compound  symmetry  method  result
K2P  R-3m  r2SCAN+rVV10  mean Bader charge (K) 0.72 e; mean Bader charge (P) -1.43 e
Ca$_3$RhN$_3$  No. 176  r2SCAN  mean Bader charge (Ca) 1.44 e; mean Bader charge (Rh) 0.29 e; mean Bader charge (N) -1.54 e
BaLuAgSe$_3$  No. 63  r2SCAN+rVV10  mean Bader charge (Ag) 0.12 e; mean Bader charge (Ba) 1.46 e; mean Bader charge (Lu) 1.93 e; mean Bader charge (Se) -1.17 e
La3S8Tl3U  R-3m  r2SCAN+rVV10  mean Bader charge (Tl) 0.61 e; mean Bader charge (La) 1.91 e; mean Bader charge (U) 2.12 e; mean Bader charge (S) -1.21 e
Sc$_7$IrBr$_{12}$  No. 148  r2SCAN+rVV10  mean Bader charge (Sc) 1.68 e; mean Bader charge (Ir) -3.02 e; mean Bader charge (Br) -0.73 e
Ca$_{12}$PtZn$_6$  No. 204  r2SCAN  mean Bader charge (Ca) 1.19 e; mean Bader charge (Pt) -3.86 e; mean Bader charge (Zn) -1.75 e
V$_6$PtAs  No. 200  r2SCAN  mean Bader charge (V) 0.64 e; mean Bader charge (Pt) -2.33 e; mean Bader charge (As) -1.52 e
La$_6$P$_5$S  No. 12  r2SCAN+rVV10  mean Bader charge (La) 1.70 e; mean Bader charge (P) -1.75 e; mean Bader charge (S) -1.43 e
LiBa$_2$TcN$_4$  No. 11  r2SCAN  mean Bader charge (Li) 0.88 e; mean Bader charge (Ba) 1.46 e; mean Bader charge (Tc) 1.90 e; mean Bader charge (N) -1.42 e
K$_2$PdH$_4$  No. 139  r2SCAN  mean Bader charge (K) 0.82 e; mean Bader charge (Pd) -0.09 e; mean Bader charge (H) -0.39 e
La$_{14}$Ru$_3$Pt$_6$  No. 156  r2SCAN  mean Bader charge (La) 1.22 e; mean Bader charge (Ru) -1.74 e; mean Bader charge (Pt) -1.98 e
ZnC  No. 194  r2SCAN+rVV10  mean Bader charge (Zn) 0.01 e; mean Bader charge (C) -0.01 e
Sc$_3$ZrPt$_4$  No. 139  r2SCAN  mean Bader charge (Sc) 1.68 e; mean Bader charge (Zr) 1.80 e; mean Bader charge (Pt) -1.71 e
PrCdGa  No. 189  r2SCAN  mean Bader charge (Pr) 1.35 e; mean Bader charge (Cd) -0.34 e; mean Bader charge (Ga) -1.01 e
Y4MgRh2Cu  P4/mmm  r2SCAN  mean Bader charge (Y) 1.47 e; mean Bader charge (Mg) 0.80 e; mean Bader charge (Rh) -2.75 e; mean Bader charge (Cu) -1.18 e
Rb3CeAc2Se6  C2/m  r2SCAN+rVV10  mean Bader charge (Rb) 0.79 e; mean Bader charge (Ce) 1.83 e; mean Bader charge (Ac) 2.00 e; mean Bader charge (Se) -1.37 e
YAg(SO$_4$)$_2$  No. 148  r2SCAN  mean Bader charge (Ag) 0.81 e; mean Bader charge (Y) 2.39 e; mean Bader charge (S) 4.08 e; mean Bader charge (O) -1.42 e
Y4Pd  I-42d  r2SCAN  mean Bader charge (Y) 0.75 e; mean Bader charge (Pd) -2.87 e
YPt$_4$Ge$_{12}$  No. 204  r2SCAN  mean Bader charge (Y) 1.80 e; mean Bader charge (Pt) -1.02 e; mean Bader charge (Ge) 0.19 e
Ba$_5$(BO$_3$)$_3$F  No. 62  r2SCAN  mean Bader charge (Ba) 1.62 e; mean Bader charge (B) 2.38 e; mean Bader charge (O) -1.60 e; mean Bader charge (F) -0.86 e
ZrIrCu$_4$  No. 216  r2SCAN  mean Bader charge (Zr) 1.73 e; mean Bader charge (Ir) -1.11 e; mean Bader charge (Cu) -0.15 e
Tb$_2$Ti$_2$O$_7$  No. 227  r2SCAN  mean Bader charge (Tb) 2.22 e; mean Bader charge (Ti) 2.38 e; mean Bader charge (O) -1.32 e
Mg$_6$Pd$_{10}$Cu  No. 162  r2SCAN  mean Bader charge (Mg) 1.59 e; mean Bader charge (Pd) -0.95 e; mean Bader charge (Cu) -0.03 e
Cr$_2$Rh$_3$Ir$_3$  No. 187  r2SCAN  mean Bader charge (Cr) 1.07 e; mean Bader charge (Rh) -0.23 e; mean Bader charge (Ir) -0.48 e
BaZnAs  No. 12  r2SCAN+rVV10  mean Bader charge (Ba) 1.30 e; mean Bader charge (Zn) 0.06 e; mean Bader charge (As) -1.36 e
BaPd$_4$As$_6$  No. 15  r2SCAN  mean Bader charge (Ba) 1.37 e; mean Bader charge (Pd) -0.24 e; mean Bader charge (As) -0.07 e
Ca$_2$MgPtO$_6$  No. 12  r2SCAN  mean Bader charge (Ca) 1.62 e; mean Bader charge (Mg) 1.76 e; mean Bader charge (Pt) 1.97 e; mean Bader charge (O) -1.16 e
Y$_5$AsSe$_5$  No. 12  r2SCAN+rVV10  mean Bader charge (Y) 1.83 e; mean Bader charge (As) -1.98 e; mean Bader charge (Se) -1.43 e
SrLa2O4  Cmcm  r2SCAN  mean Bader charge (Sr) 1.59 e; mean Bader charge (La) 2.06 e; mean Bader charge (O) -1.43 e
C$_{12}$H$_{30}$CdI$_{10}$N$_6$O$_6$  No. 2  r2SCAN+rVV10  mean Bader charge (N) -1.33 e; mean Bader charge (H) 0.23 e; mean Bader charge (Cd) 1.44 e; mean Bader charge (C) 0.73 e; mean Bader charge (O) -1.27 e; mean Bader charge (I) -0.15 e
Lu$_2$Ge$_2$O$_7$  No. 12  r2SCAN  mean Bader charge (Lu) 2.27 e; mean Bader charge (Ge) 2.53 e; mean Bader charge (O) -1.37 e
CdAsSe$_2$Cl  No. 12  r2SCAN+rVV10  mean Bader charge (Cd) 1.01 e; mean Bader charge (As) 0.67 e; mean Bader charge (Se) -0.51 e; mean Bader charge (Cl) -0.64 e